Calculated properties

Cu7AgO4 (No. 10) | r2SCAN meta-GGA | density: 6.341 g/cm³ | mean distance to the nearest neighbour: 1.864 Å | lattice constant a: 4.343 Å | lattice constant b: 5.823 Å | mean distance from the Ag site to its 2 nearest neighbours: 2.170 Å
CaH2 (Fm-3m), at 16 GPa | PBE+D3(BJ) | enthalpy relative to the P42/mnm structure: -255.4 meV/atom